Formula; Space group; System; Theory; Lowest optical phonon at the zone centre (negative if imaginary) [cm⁻¹]
rhombohedral WC₂; R3̄m; with the lattice vectors of WB₂; PBEsol; -856.5